Calculations on an isolated S⁰–Te⁰ atom pair (vs. Ecm, classical scattering on the repulsive part of V(r), lowest state found) with scalar-relativistic Hartree-Fock (remark: not checked against measurements; the basis may hold a barely bound electron too tightly) yield an elastic momentum-transfer cross section Qm at 3000 eV of 0.647 Å².
With r²SCAN ΔSCF on r²SCAN+rVV10 geometries, we obtain for a C atom (bonded to 2 H and 2 C) of gaseous cyclopentadiene (CpH) (isolated-molecule calculation) a C 1s binding energy (referenced to the vacuum level, calibrated to one measured line) of 290.94 eV, a C 1s CLS relative to C coordinated to 4 H in an isolated CH4 molecule of 0.10 eV, a C 1s CLS in the initial-state approximation, relative to C bonded to 4 H in an isolated CH4 molecule of 0.79 eV and a final-state effect on the C 1s core-electron binding energy shift from C bonded to 4 H in gaseous CH4 of -0.69 eV.
With optB88-vdW//rev-vdW-DF2, we obtain for the reaction NbCp(CO)4(g) + 2 SiH4(g) → NbSi2(s) + 5/2 C2H2(g) + 4 CO(g) + 4 H2(g) (remark: this method missed its lab check, putting depositions too far uphill) an electronic reaction energy ΔEr of 7.52 eV, a reaction free energy ΔG(T = 200 °C, pi = 1 bar for each gas) of 2.03 eV, a reaction free energy ΔG(T = 300 °C, pi = 1 bar for each gas) of 1.01 eV and a reaction free energy ΔG(T = 400 °C, pi = 1 bar for each gas) of -0.03 eV.
Calculations on the gas-phase dissociative electron attachment e⁻ + Ge(CF3) → Ge⁻ + CF3 with ωB97M-V//ωB97X-D3(BJ) (remark: not checked against measurements) yield a thermochemical threshold at 0 K of 1.47 eV.
Calculations on a Zn atom (neighbours O at 1.87, 1.97, 2.03 and 2.05 Å; nearest metal Zn at 2.76 Å) in a-In–Ga–Zn–O with cation ratio In:Ga:Zn = 4:2:3 (pristine, quenched model 2) with r²SCAN (remark: not checked against measurements; a learned potential made the glass) yield a Zn 1s XPS binding energy shift (initial-state approximation) referenced to the mean of all Zn sites in the defect-free film of 0.08 eV.
Calculations on the formation of RhCl2 and HCl from RhCl3 and a free H atom via gas-phase abstraction with ωB97X-D3(BJ) (remark: a ground state's spin is unsure) yield an activation entropy at 298 K and 1 bar (from separated reactants, quartet path) of -83.2 J/(mol K) and a zero-point contribution to the activation enthalpy (from separated reactants, quartet path) of 13.6 kJ/mol.
With LAK on r²SCAN geometries, we obtain for an O atom (bonded to 1 Ga and 2 Zn at 1.84 to 1.93 Å) in amorphous InGaZnO4 of low density (5.24 g/cm³) (defect-free, quenched sample 2) (remark: such values missed their lab check; a learned potential made the glass) a ¹⁷O quadrupolar coupling constant C_Q of 3.83 MHz.
Calculations on Ti-site-substituted CaTiO3 in the perovskite structure (3 Zr per 8 f.u.) (single quasirandom atomic arrangement, relaxed to σij = 0) with HSE06 on r²SCAN+rVV10 geometries (remark: not checked against measurements) yield an excess energy over a mechanical mixture of 0.625 perovskite CaTiO3 and 0.375 perovskite CaZrO3 of 75.5 meV per formula unit.
With r²SCAN+rVV10, we obtain for a surface Ti atom (bonded to 8 Si, and to N of the adsorbate; level with the adsorbate-free surface's top heavy atom; one of 2 alike) beside intact adsorbed benzotriazole on TiSi2(001) (Strukturbericht C54, clean surface) (adsorption density 0.64 nm⁻²) (remark: the thin slab distorts; the surface is metastable, as it has a lower form) a smallest bonded Ti–Si distance of 2.58 Å, a largest bonded Ti–Si distance of 2.89 Å and a distance from surface Ti to the bonded N atom of the adsorbate of 2.28 Å.
Calculations on hydrolytic cleavage of the gallium–nitrogen bond of the GaN model compound Ga(OH)2(H2O)-NH2 by H3O⁺ in aqueous acid (extra explicit H2O: 3, etchant: 1 mol/L, reaction type: hydrolysis) with LC-ωPBE-D3(BJ)/SMD//B3LYP-D4 (remark: this method missed its lab check; the change with temperature is unreliable; the metal has fewer neighbors than in many solids, so may react far more easily than its film; the metal may hold too few waters; ωB97M-V's barriers on metals are below measured ones) yield a log10 of the per-bond transition state theory rate in s⁻¹ at 80 °C in 1 M etchant of 4.1 and a log10 of the per-bond transition state theory rate in s⁻¹ at 160 °C in 1 M etchant of 3.8.
With r²SCAN, we obtain for the La_Hf–V_O pair in m-HfO2 (O sublattice position coordinated by 3 Hf atoms, mean separation 2.08 Å, total spin magnetization 1 μB (charge state 0), 0 μB (charge state -1)) (remark: the host also self-traps holes; such energies were too low in their lab check) a vertical emission energy for radiative hole capture at charge state -1 of 2.98 eV.
Calculations on interstitial H in amorphous In-Ga oxide (In:Ga = 2:1) (mean over samples) with HSE06 (relaxed in HSE06) + transition-state theory with r²SCAN prefactors (remark: a learned potential made the glass; the activation energy is too high, to judge by measurements) yield a lg(D / cm² s⁻¹) at 100 °C, Fermi level at EC, with trapping at charge -1 of -18.8, a lg(D / cm² s⁻¹) at 200 °C, Fermi level at EC, with trapping at charge -1 of -15.1, a lg(D / cm² s⁻¹) at 300 °C, Fermi level at EC, with trapping at charge -1 of -12.7 and a lg(D / cm² s⁻¹) at 400 °C, Fermi level at EC, with trapping at charge -1 of -11.0.
Calculations on an In atom (bonded to 6 O; 3.36 Å from the defect) at interstitial H (charge -1; as a hydroxyl; nearest metals Zn at 2.3 Å, In at 2.5 Å, Ga at 2.6 Å, In at 2.8 Å and In at 3.4 Å) in a-In–Ga–Zn–O with cation ratio In:Ga:Zn = 3:2:1 with HSE06 on r²SCAN geometries (remark: such values missed their lab check, which had only other elements; a learned potential made the glass; it may ionize in a larger cell; metals trap two of the electrons, and in HSE06 such forms are almost never as stable as charge +1) yield a C_Q(¹¹⁵In) of 68 MHz.
Calculations on the Si-terminated CoSi2(111)/Ru(0001) coincidence interface containing interstitial O (areal solute density 1/0.86 nm⁻², commensurate 7:13 surface cells, θ = 5.2°, ε(Ru) = 2%, 2%) with r²SCAN (remark: this method missed its lab check; an idealized interface, with no sites tried inside the Ru; the conductor would break within itself first) yield a ΔW_sep per solute atom (Rice-Wang), solute on the Ru fracture surface, negative for embrittlement of -1.46 eV and a change in work of separation per area for cleavage that leaves the solute on ruthenium of -0.27 J/m^2.
Calculations on the reaction Si-CH3 + NH3 → Si-NH2 + CH4 of one molecule with one Si-CH3 bond in porous OSG (SiCOH) with CH3/Si = 2/3 (Si27C18O45H54 cell) (lowest value found among bonds of this type) with r²SCAN+rVV10 (remark: this method missed its lab check on reaction energies; the glass is a bond-switching model) yield a ΔEr (free gas + empty glass → reacted glass + free gaseous byproduct, < 0 if favorable) of -0.78 eV.
Calculations on N loss from adsorbed MoONCl2 to give MoOCl2* and N* on β-Mo2N(001) with Mo/N termination with rev-vdW-DF2 (remark: this method puts whole depositions too far uphill) yield a reaction energy relative to isolated adsorbed species, without coadsorbate interactions of 0.23 eV.